Calculated properties

CuAu-I-type MnPd was studied in r2SCAN meta-GGA, where its mean energy of a set of vacancies equals 1.37 eV.
Within r2SCAN meta-GGA, Mn3Co4Al in I4/mmm is found to have a mean energy of a set of vacancies of 2.01 eV.
Mn4Pd in I4/m, No. 87 was studied in r2SCAN meta-GGA, where its mean energy of a set of vacancies equals 1.45 eV.
Within r2SCAN meta-GGA, Mn5Si3-type Zr5Si3 in P63/mcm is found to have a mean energy of a set of vacancies of 2.47 eV.
Within r2SCAN meta-GGA, Zr3Ti2Si3 in Pnma, No. 62 is found to have a mean energy of a set of vacancies of 2.10 eV.
Within r2SCAN meta-GGA, ZrNbNi3Si in R3m, No. 160 is found to have a mean energy of a set of vacancies of 1.98 eV.
Th5Si3 in P63/mcm was studied in r2SCAN meta-GGA, where its mean energy of a set of vacancies equals 1.79 eV.
Within r2SCAN meta-GGA, Zr2Nb2Mn3Fe3Si2 in P-6m2, No. 187 is found to have a mean energy of a set of vacancies of 2.61 eV.
Sr2BeSi in R3m, No. 160 was studied in r2SCAN meta-GGA, where its mean energy of a set of vacancies equals 1.67 eV.
Within r2SCAN meta-GGA, Ru4Si3 in Pnma, No. 62 is found to have a mean energy of a set of vacancies of 1.23 eV.
TiNb2Co2NiSi3 in P2_1/c, No. 14 was studied in r2SCAN meta-GGA, where its mean energy of a set of vacancies equals 2.61 eV.
Within r2SCAN meta-GGA, ThCoSi3 in I4mm, No. 107 is found to have a mean energy of a set of vacancies of 1.65 eV.